Computed values

According to HISS, the (100) surface of NaAg2Cl3 in I4/mmm (7.8 Å film) has an ionization potential of 6.89 eV.
According to r2SCAN, the (0 1 0) surface plane of RaS2 in C2/c, No. 15 (film thickness 9.6 Å) has an ionization potential of 4.44 eV.
According to r2SCAN, the (0 1 0) surface plane of Bi2SSe2 in Pnma, No. 62 (film thickness 6.1 Å) has an ionization potential of 5.24 eV.
At the r2SCAN level, the (1 0 0) surface plane of HgC4N2H4Br2 in C2/m, No. 12 (film thickness 6.0 Å) shows an ionization potential of 5.98 eV.
According to HISS, the (0 1 0) surface plane of O4SnZr in C2/c, No. 15 (film thickness 10.6 Å) has an ionization potential of 9.55 eV.
At the HSE06 level, the (1 0 0) surface plane of OS2Sb2 in Cmc2_1, No. 36 (film thickness 7.7 Å) (remark: doubtful: the cells may differ in a second way, such as a distortion that only some of them made, so their differences needn't come from the stated change) shows an ionization potential of 5.78 eV.
According to LDA, the (1 0 0) surface plane of Ga4InSb5 in I-4, No. 82 (film thickness 19.6 Å) has an ionization potential of 4.72 eV.
According to rev-vdW-DF2, a 2D form of As2SSe2 in R-3m, No. 166 (3L) has an ionization potential of 5.37 eV.
At the r2SCAN+D3(BJ) level, a 2D form of Sb2SeTe2 in P-1, No. 2 (2L) shows an ionization potential of 5.00 eV.
At the HSE12s level, the (001) surface of RbMnO4 in Pnma (3.8 Å film) shows an ionization potential of 8.74 eV.
At the r2SCAN level, the (11-20) surface of SrPb2Te3 in P-3m1 (11.5 Å film) shows an ionization potential of 4.53 eV.
According to GAM, the (11-20) surface plane of KLaSSe in R3m, No. 160 (film thickness 6.5 Å) has an ionization potential of 4.12 eV.
At the r2SCAN level, the (1 1 0) surface plane of IK2O6Y in Fm-3m, No. 225 (film thickness 8.7 Å) shows an ionization potential of 5.65 eV.
At the HISS level, the (11-20) surface plane of Ba2CdO2S2Zn in P3m1, No. 156 (film thickness 6.1 Å) shows an ionization potential of 5.60 eV.
At the HSE06 level, the (1 0 0) surface plane of N3Sc2Y in Pmmn, No. 59 (film thickness 6.5 Å) shows an ionization potential of 3.58 eV.
At the r2SCAN+D3(BJ)-ATM level, the (0 0 1) surface plane of CuO8P2Sr2 in C2/m, No. 12 (film thickness 6.3 Å) (remark: not the ground state) shows an ionization potential of 5.97 eV.
At the r2SCAN+D3(BJ) level, the (110) surface of CdGeN2 in I-42d (8.6 Å film) shows an ionization potential of 5.71 eV.
According to HSE12, the (1 0 0) surface plane of MgO2Zn in Pmma, No. 51 (film thickness 6.4 Å) has an ionization potential of 6.32 eV.
At the LDA level, the (11-20) surface of Pb2SnSSe2 in P-3m1 (4.2 Å film) shows an ionization potential of 4.81 eV.
At the HLE17 level, the (1 1 0) surface plane of Ra2Si in Fm-3m, No. 225 (film thickness 11.4 Å) shows an ionization potential of 2.63 eV.
At the LDA level, a 2D form of Bi2PbPo4 in R-3m, No. 166 (1 ML) shows an ionization potential of 4.74 eV.
At the PBEsol+SOC level, the (10-10) surface plane of Cl6PuRb2 in P-3m1, No. 164 (film thickness 12.5 Å) shows an ionization potential of 5.06 eV.
At the r2SCAN level, the (1 0 0) surface plane of AlBCu2Se4 in I-4, No. 82 (film thickness 8.1 Å) (remark: doubtful: the cells may differ in a second way, such as a distortion that only some of them made, so their differences needn't come from the stated change) shows an ionization potential of 5.61 eV.
According to HSE06+D3(BJ), a 2D form of HfS6SnTi in Cm, No. 8 (1 ML) has an ionization potential of 7.05 eV.
According to HSE06, the (11-20) surface plane of α-N2SZr2 (film thickness 7.2 Å) has an ionization potential of 4.76 eV.
According to r2SCAN, the (0 1 0) surface plane of CoPSc in Pnma, No. 62 (film thickness 7.4 Å) has an ionization potential of 3.99 eV.
Experiment gives InP (F-43m) an ionisation energy of 5.65 eV ((100) face, cleaned and annealed surface, UV photoemission). At the LDA level, the (1 0 0) surface plane of InP in P4_2/mnm, No. 136 (film thickness 10.8 Å) shows an ionization potential of 5.42 eV.
According to MS1, a 2D form of MoSSe3W in P2/m, No. 10 (1 ML) (remark: doubtful) has an ionization potential of 5.25 eV.
According to PBEsol, a thin (100)-oriented layer of GaInN2 (~8 Å thick ({11-20} of the parent hexagonal lattice), outermost In replaced by Sc) has an ionization potential of 4.53 eV.
At the HSE06 level, a thin (010)-oriented layer of I5InTl4 (thickness ≈ 10 Å) shows an ionization potential of 5.22 eV.
At the PBEsol level, the (0 0 1) surface plane of MoO4Sr in P2_1/c, No. 14 (film thickness 10.5 Å) (remark: doubtful: the cell isn't fully relaxed) shows an ionization potential of 7.34 eV.
At the HSE06 level, the (0 0 1) surface plane of GaNbO4 in P2/c, No. 13 (film thickness 4.9 Å) shows an ionization potential of 8.12 eV.